First-principles data

reaction AlH(iPr-amd)* → AlH* + iPr-amd* on Al-terminated Ni2Al3(10-11), iPr-amd: N,N'-diisopropylacetamidinate | RPBE//rev-vdW-DF2 | activation barrier from the adsorbed reactant: 1.13 eV
Al_3 cluster on α-cristobalite SiO₂(101) (2.4 OSiMe3/nm², 2.4 OH/nm²), lowest-energy isomer identified, without surface reaction | r2SCAN+rVV10 (remark: this method missed its lab check; may include a change of the surface itself; an atom lies within the surface; includes the cost of raising sunken adatoms to the surface; rests on an intact structure that is metastable against reacting with the surface) | binding energy per atom against isolated adatoms (positive if bound): 0.80 eV | energy to detach one atom as an isolated adatom: 1.75 eV
reaction W((CH3)3CN)2(N(CH3)2)2(g) + 12 HCOOH(g) → W(s) + 24 CO(g) + 27 H2(g) + 2 N2(g) | ωB97M-V with measured sublimation enthalpies (remark: this method missed its lab check) | reaction enthalpy at 298 K: 22.70 eV
diffusion of the pair of substitutional O and a vacancy on N sites along the Σ11 (113)[1-10] symmetric tilt grain boundary in rock-salt TiN | RPBE (remark: not checked against measurements) | segregation energy from the same defect in bulk TiN (negative if bound): -0.65 eV
GaN, In–F complex (In_Ga–F_N), charge +1, spin 1/2, about Cs symmetry, nucleus: N with 3 Ga at 1.92 Å and 1 In at 2.12 Å, 2.12 Å from the atom with the most spin | HSE06 (remark: this charge is never the stable one) | principal ¹⁴N hyperfine value (smallest in size): 22.6 MHz | principal ¹⁴N hyperfine value (middle in size): 22.8 MHz | principal ¹⁴N hyperfine value (largest in size): 34.8 MHz | core-polarization part of the isotropic ¹⁴N hyperfine coupling: -3.67 MHz
BN (F4̄3m), substitutional B on the N site at a perfect screw dislocation, b = 1/2⟨110⟩, line direction ⟨110⟩, lowest-energy core structure found, one defect per 10.2 Å of line | r2SCAN (remark: this method missed its lab check in Si) | binding energy to the dislocation (positive if they attract, Fermi level 1.66 eV above the valence band): 3.28 eV | binding energy to the dislocation (positive if they attract, Fermi level 3.68 eV above the valence band): 1.81 eV
alpha-Al2O3 (R-3c), Sc on Al's site, charge -1, 1 unpaired electron, no free-carrier scattering, averaged over directions | HSE06 (partly with r2SCAN force constants) + T-matrix and Boltzmann transport (remark: the same calculation in r2SCAN missed its lab check on dopants that give free carriers; the defect's scattering is probably a little low; leaves out scattering by the defect's spin or reorientation) | lattice thermal conductivity at 300 K (1e17 defects/cm³): 37.3 W/(m K) | lattice thermal conductivity at 300 K (1e18 defects/cm³): 37.2 W/(m K) | lattice thermal conductivity at 300 K (1e19 defects/cm³): 36.0 W/(m K) | lattice thermal conductivity at 300 K (1e20 defects/cm³): 29.2 W/(m K) | lattice thermal conductivity at 300 K (1e21 defects/cm³): 15.6 W/(m K)
polar orthorhombic (Pca21) HfO2 with La on 6.25% of the cation sites and compensating vacancies on 1.56% of the O sites, with the dopants filling adjacent cation planes in turn, normal to the polar phase's b axis, stress-free, Hf30La2O63 cell, uniform polarization reversal through the tetragonal structure | HSE06 on r2SCAN+rVV10 geometries (remark: the tetragonal structure is distorted) | calculated band gap (at the transition state): 5.54 eV
Ga dangling bond with three N back-bonds plus an added H atom near the interface between SiO₂ and the polar faces of Al₀.₂₅Ga₀.₇₅N, 0.6 Å into Al₀.₂₅Ga₀.₇₅N from its metal-face (0001) plane, which forms interface 1 with SiO₂ | HSE06 (remark: one site in one model) | net spin moment (charge state 0): 0.00 μB
solution-phase equilibrium H₂PO₄⁻ + [Cr(H₂PO₄)(H₂O)₅]²⁺ ⇌ [Cr(H₂PO₄)₂(H₂O)₄]⁺ + H₂O (solvent: water), ligand, in any protonation state: phosphate | ωB97M-V/SMD//B3LYP-D4 with no outer waters (remark: this method missed its lab check; the method's mean absolute error on like measurements is 9.3 log units) | log10 of the binding constant at 25 °C: 12.2 | standard Gibbs energy of reaction at 25 °C: -69.8 kJ/mol
adsorbate-free Mo(110), C atom (bonded to 3 C and Hf; one of 2 alike) of intact adsorbed Hf(MeCp)2Me(OMe), areal coverage of 0.65 per square nanometer | r2SCAN+rVV10 (remark: partly dissociated, with a bond stretched by over 18%; at best metastable, as a reacted form is lower) | shortest bond length C-C: 1.41 Å | longest bond length C-C: 1.48 Å | bond length C-Hf: 2.61 Å | height above the adsorbate-free surface's top heavy atom: 3.6 Å
SiO2 on Si(001) under 1.5% biaxial compression, Si atom (bonded to 1 O at 1.62 Å and 3 Si at 2.31 to 2.32 Å; bonded to the added O; 8.7 Å into the Si from the other interface) at interstitial O (charge 0; 8.1 Å into the Si from the interface) in a stack | r2SCAN ΔSCF on HSE06 geometries (remark: atoms' shifts narrowly missed their lab check; one small model of the interface; the frozen core made Si's shifts 12% too large in test molecules) | core-level Si 2p binding-energy shift (relative to the mean line inside the Si without the defect): 0.58 eV